Simulation summary

Within mBJ, BaSr$_2$TeSe$_2$ [Cc, no. 9] is found to have a hole conductivity effective mass (directional harmonic mean) of 0.555 m_0.

Within HSE06 hybrid DFT, PbFCl-type NdSF is found to have a largest atomic spin magnetic moment of 2.839 μB.

Sr2AgMg [P21/m] was studied in vdW-DF-cx, where its DOS within ~0.4 eV of E$_F$ equals 0.767 states/eV per atom.

HfZr$_3$Ti$_3$In [P3m1, no. 156] (2/2 SL) was studied in PET-OMat-S (machine-learned potential), where its ΔH$_f$ equals 0.0 eV atom⁻¹.

K$_2$InGaS$_4$ [C2, no. 5] (1/1 SL) was studied in r2SCAN meta-GGA, where its effective mass of electrons equals 0.39 m_0.

Ta$_2$VFe [P4/mmm, no. 123] was studied in WC, where its ΔH$_f$ equals -0.1 eV atom⁻¹.

Mo$_4$IrRhCo$_2$ [P4/mmm, no. 123] (1/1 SL) was studied in DFT (PBEsol), where its atomic volume equals 13 Å³/atom.

CoPdSi$_2$ [P2$_1$/m, no. 11] (1/1 SL) was studied in MACE-MPA-0 (machine-learned potential), where its atomic volume equals 13 Å³/atom.

MnFeAl$_4$ [P4/mmm, no. 123] was studied in r2SCAN meta-GGA (remark: doubtful), where its atomic volume equals 13 Å³/atom.

NbPt$_2$ [Immm, no. 71] was studied in rMS-RPBEl (remark: doubtful: it includes the strain energy of another functional's geometry), where its ΔH$_f$ equals -0.8 eV atom⁻¹.

Si$_4$N$_4$SO [Cm, no. 8] was studied in MGGAC, where its effective mass of electrons equals 0.76 m_0.

Ag$_2$CuNiIn$_4$ [P-6m2, no. 187] (2/2 SL) was studied in HSE06 hybrid DFT (remark: doubtful: the k-mesh, or the interpolation on it, may be too coarse), where its DOS within ~0.4 eV of E$_F$ equals 0.334 states/eV per atom.